At the r²SCAN level, Rb2Hf3OF12 (#166) shows a Rb 4p orbital occupancy per atom of 6.0, an occupied Rb 4p band center relative to the valence band maximum of -6.76 eV, a Hf 5d orbital occupancy per atom of 1.4, an occupied Hf 5d band center relative to the valence band maximum of -3.24 eV, an O 2p orbital occupancy per atom of 4.9 and an occupied O 2p band center relative to the valence band maximum of -0.99 eV.
At the r2SCAN+rVV10 level, K2NdPmTe4 (P2/m) shows a Te 5p orbital occupancy per atom of 4.8 and an occupied Te 5p band center relative to the valence band maximum of -1.56 eV.
At the r²SCAN level, V2WRu9 (#160) shows a V 3d orbital occupancy per atom of 3.8, an occupied V 3d band centre relative to EF of -1.97 eV, a W 5d orbital occupancy per atom of 4.8, an occupied W 5d band centre relative to EF of -3.19 eV, a Ru 4d orbital occupancy per atom of 7.2 and an occupied Ru 4d band centre relative to EF of -2.91 eV.
At the r²SCAN level, GdLu7O12 (#24) shows a Lu 4f orbital occupancy per atom of 14, an occupied Lu 4f band center relative to the valence band maximum of -1.68 eV, an O 2p orbital occupancy per atom of 4.9 and an occupied O 2p band center relative to the valence band maximum of -2.06 eV.
At the r²SCAN level, V2IrPt8 (#12) shows a V 3d orbital occupancy per atom of 3.8, an occupied V 3d band centre relative to EF of -2.40 eV, an Ir 5d orbital occupancy per atom of 8.0, an occupied Ir 5d band centre relative to EF of -2.95 eV, a Pt 5d orbital occupancy per atom of 8.9 and an occupied Pt 5d band centre relative to EF of -3.84 eV.
At the r²SCAN level, TlSrIO6 (P312) shows a Tl 6s orbital occupancy per atom of 0.8, an occupied Tl 6s band center relative to the valence band maximum of -5.37 eV, a Tl 6p orbital occupancy per atom of 0.7, an occupied Tl 6p band center relative to the valence band maximum of -3.13 eV, an I 5p orbital occupancy per atom of 1.4 and an occupied I 5p band center relative to the valence band maximum of -5.68 eV.
According to r²SCAN, LaRuSi (P4/nmm) has a La 5d orbital occupancy per atom of 2.2, an occupied La 5d band centre relative to EF of -1.96 eV, a La 4f orbital occupancy per atom of 0.2, an occupied La 4f band centre relative to EF of -1.78 eV, a Ru 4d orbital occupancy per atom of 7.4 and an occupied Ru 4d band centre relative to EF of -2.53 eV.
According to r²SCAN, Ba2CuZn6Al (#166) has an Al 3p orbital occupancy per atom of 3.6 and an occupied Al 3p band centre relative to EF of -2.36 eV.
At the r²SCAN level, Sc3Pd2Si3 (Cmcm) shows a Sc 3d orbital occupancy per atom of 1.8, an occupied Sc 3d band centre relative to EF of -2.13 eV, a Pd 4d orbital occupancy per atom of 9.2, an occupied Pd 4d band centre relative to EF of -4.15 eV, a Si 3p orbital occupancy per atom of 3.2 and an occupied Si 3p band centre relative to EF of -3.21 eV.
At the r²SCAN level, LaAu2Sn2 (#139) shows a Sn 5s orbital occupancy per atom of 1.5, an occupied Sn 5s band centre relative to EF of -7.45 eV, a Sn 5p orbital occupancy per atom of 2.8 and an occupied Sn 5p band centre relative to EF of -3.56 eV.
At the r²SCAN level, ZrCoSn (#189) shows a Zr 4d orbital occupancy per atom of 3.2, an occupied Zr 4d band centre relative to EF of -2.35 eV, a Co 3d orbital occupancy per atom of 7.9, an occupied Co 3d band centre relative to EF of -2.01 eV, a Sn 5s orbital occupancy per atom of 1.3 and an occupied Sn 5s band centre relative to EF of -8.36 eV.
At the r²SCAN level, BiRh2Se2 (#11) shows a Bi 6s orbital occupancy per atom of 1.8, an occupied Bi 6s band centre relative to EF of -11.41 eV, a Bi 6p orbital occupancy per atom of 3.0, an occupied Bi 6p band centre relative to EF of -3.50 eV, a Rh 4d orbital occupancy per atom of 8.2 and an occupied Rh 4d band centre relative to EF of -2.80 eV.
According to r2SCAN+U, Co3SnO8 (#186) has a Co 3d orbital occupancy per atom of 6.9, an occupied Co 3d band center relative to the valence band maximum of -3.27 eV, a Sn 5s orbital occupancy per atom of 0.6, an occupied Sn 5s band center relative to the valence band maximum of -6.63 eV, a Sn 5p orbital occupancy per atom of 0.8 and an occupied Sn 5p band center relative to the valence band maximum of -4.45 eV.
According to r²SCAN, Y2MgIr3Ga4 (#115) has a Ga 4p orbital occupancy per atom of 2.3 and an occupied Ga 4p band centre relative to EF of -3.37 eV.
According to r²SCAN, Ca2InN2 (C2/m) has an In 5s orbital occupancy per atom of 1.0, an occupied In 5s band centre relative to EF of -6.17 eV, an In 5p orbital occupancy per atom of 1.5, an occupied In 5p band centre relative to EF of -2.63 eV, a N 2p orbital occupancy per atom of 4.5 and an occupied N 2p band centre relative to EF of -2.48 eV.
At the r²SCAN level, Ca2CuAuSb2 (#6) shows a Sb 5p orbital occupancy per atom of 4.4 and an occupied Sb 5p band centre relative to EF of -2.99 eV.